Simulation summary

1. Li4Hf2MoWO12 (C2): rSCAN (remark: doubtful: it includes the strain energy of another functional's geometry) E_mix (ref. Li2HfMoO6 and Li2HfWO6, both C2) -0.026 meV atom⁻¹